{"formula": "AgInZr2", "sg": "No. 139", "xc": "DFT (r2SCAN)", "minimum zirconium–silver bond distance d_min [angstrom]": 3.08, "minimum zirconium–indium bond distance d_min [angstrom]": 3.08}